Simulation summary

At the level of a mean-field microkinetic model on RPBE//rev-vdW-DF2 (worse than guessing on published processes), thermal ALD of Rh on Rh(211) using Rh(acac)(cod) and H$_{2}$O (doses: 10 Pa for 2 s then 100 Pa for 10 s, with 5 s purges, acac: acetylacetonate, cod: 1,5-cyclooctadiene) (remark: this model missed its lab check; every site acts as a step edge in the model; the precursor already loosens a ligand as it lands; the model has no sink for the precursor's carbon, so any that stays limits growth; no growth of Rh; that may be false, as this functional puts deposition too far uphill) shows a net Rh GPC at 200 °C of 0.020 atoms/nm².